Computed values

We ran optB88-vdW//rev-vdW-DF2 on N<sub>2</sub>* dissociation to 2 N* on NH/Ru(10-15) at a coverage of 8.9 NH/nm² (1.35 nm² of surface per periodic cell) (remark: the same calculation in rev-vdW-DF2 missed its lab check on clean surfaces' barriers; the barrier may be too high, as the path starts above the reactants' lowest state) and found that its activation energy from the adsorbed reactant is 1.11 eV, its E<sub>TS</sub> relative to the gas-phase reactant is 0.95 eV and its change in apparent activation energy relative to the clean surface, both measured from the gas phase is 1.29 eV.

We ran rev-vdW-DF2 on the surface reaction Al(CH<sub>3</sub>)Cl_ads → AlCl_ads + CH<sub>3</sub>_ads at the Al/Ru-terminated (110) surface of RuAl (remark: this method missed its lab check) and found that its activation energy from the adsorbed reactant is 0.16 eV.

We ran r2SCAN+rVV10//rev-vdW-DF2 on the reaction CH3* → CH2* + H* on Rh(211) precovered with 7.5 CH3 per nm² (1.07 nm² cell) (remark: the same calculation in rev-vdW-DF2 missed its lab check on clean surfaces' barriers; the layer rearranges into a higher form than its reference, and a lower one may exist; the slab's lower magnetic state isn't used) and found that its activation energy from the adsorbed reactant is 0.30 eV and its change in apparent activation energy relative to the clean surface, both measured from the gas phase is 1.03 eV.

We ran optB88-vdW//rev-vdW-DF2 on the reaction CH2CHCHC* → CHCHCHC* + H* on Ir(100) (remark: the same calculation in rev-vdW-DF2 missed its lab check) and found that its activation energy from the adsorbed reactant is 0.31 eV.